Formula & Space group & Theory & Result \\
\hline
Ga$_2$Zn$_4$Sr & Cmmm & r2SCAN meta-GGA & field gradient Vzz (Sr) 1.60 ×10²¹ V/m²; field gradient's asymmetry (Sr) 0.37; quadrupole coupling size (Sr) 11.8 MHz; highest NQR line (Sr) 1.94 MHz; field gradient Vzz (Ga) 3.15 ×10²¹ V/m²; field gradient's asymmetry (Ga) 0.22 \\
Al$_5$Ni$_2$La & Immm & r2SCAN meta-GGA & field gradient Vzz (La) 13.4 ×10²¹ V/m²; field gradient's asymmetry (La) 0.02; quadrupole coupling size (La) 66.6 MHz; highest NQR line (La) 14.3 MHz; field gradient Vzz (Ni) 1.73 ×10²¹ V/m²; field gradient's asymmetry (Ni) 0.66 \\
Ca$_6$N$_3$HCl$_2$ & P$\bar{3}$m1 & r2SCAN meta-GGA & field gradient Vzz (H) 0.013 ×10²¹ V/m²; field gradient's asymmetry (H) 0.00; quadrupole coupling size (H) 0.0009 MHz; highest NQR line (H) 0.0007 MHz; field gradient Vzz (Cl) 2.92 ×10²¹ V/m²; field gradient's asymmetry (Cl) 0.00 \\
ZnNi$_4$Y$_2$As$_3$ & P$\bar{4}$m2 & r2SCAN meta-GGA & field gradient Vzz (Y) -3.50 ×10²¹ V/m²; field gradient's asymmetry (Y) 0.34; field gradient Vzz (Zn) -4.43 ×10²¹ V/m²; field gradient's asymmetry (Zn) 0.00; quadrupole coupling size (Zn) 13.1 MHz; highest NQR line (Zn) 3.92 MHz \\
CsIF4 & I4/mcm & r2SCAN meta-GGA & field gradient Vzz (Cs) 2.77 ×10²¹ V/m²; field gradient's asymmetry (Cs) 0.00; quadrupole coupling size (Cs) 0.229 MHz; highest NQR line (Cs) 0.049 MHz; field gradient Vzz (I) -224 ×10²¹ V/m²; field gradient's asymmetry (I) 0.00 \\
Sr2Pd6In & C2/m & r2SCAN meta-GGA & field gradient Vzz (Sr) 1.87 ×10²¹ V/m²; field gradient's asymmetry (Sr) 0.29; quadrupole coupling size (Sr) 13.8 MHz; highest NQR line (Sr) 2.28 MHz; field gradient Vzz (In) -14.0 ×10²¹ V/m²; field gradient's asymmetry (In) 0.09 \\
MnMoSrP$_2$ & I$\bar{4}$m2 & r2SCAN meta-GGA & field gradient Vzz (P) 1.29 ×10²¹ V/m²; field gradient's asymmetry (P) 0.97 \\
double perovskite CeNaCs$_2$Cl$_6$ & - & r2SCAN+U & field gradient Vzz (Cs) 0.00 ×10²¹ V/m²; field gradient Vzz (Na) 0.00 ×10²¹ V/m²; field gradient Vzz (Ce) 0.00 ×10²¹ V/m²; field gradient Vzz (Cl) 2.05 ×10²¹ V/m²; field gradient's asymmetry (Cl) 0.00; quadrupole coupling size (Cl) 4.06 MHz \\
C$_8$H$_{10}$ClNO$_3$ & P$\bar{1}$ & r2SCAN+rVV10 & field gradient Vzz (N) 2.07 ×10²¹ V/m²; field gradient's asymmetry (N) 0.39; quadrupole coupling size (N) 1.02 MHz; highest NQR line (N) 0.869 MHz; field gradient Vzz (Cl) 3.64 ×10²¹ V/m²; field gradient's asymmetry (Cl) 0.97 \\
TiVMn2 & P4/mmm & r2SCAN meta-GGA & field gradient Vzz (Ti) -0.39 ×10²¹ V/m²; field gradient's asymmetry (Ti) 0.00; quadrupole coupling size (Ti) 2.31 MHz; highest NQR line (Ti) 0.495 MHz; field gradient Vzz (V) 0.53 ×10²¹ V/m²; field gradient's asymmetry (V) 0.00 \\
Li$_2$SiSeS$_2$ & Cmc2$_1$ & r2SCAN meta-GGA & field gradient Vzz (Se) -32.0 ×10²¹ V/m²; field gradient's asymmetry (Se) 0.71; field gradient Vzz (S) 12.5 ×10²¹ V/m²; field gradient's asymmetry (S) 0.05; quadrupole coupling size (S) 20.9 MHz; highest NQR line (S) 10.5 MHz \\
Zr2RuRh & P4/mmm & r2SCAN meta-GGA & field gradient Vzz (Zr) 1.37 ×10²¹ V/m²; field gradient's asymmetry (Zr) 0.59; quadrupole coupling size (Zr) 5.83 MHz; highest NQR line (Zr) 1.65 MHz; field gradient Vzz (Ru) -2.01 ×10²¹ V/m²; field gradient's asymmetry (Ru) 0.00 \\